r2SCAN meta-GGA run on PdPtAgGa intermetallic [I4/mmm], +2% biaxial strain in the (001) plane finished: strain normal to the (001) plane = -2.803 %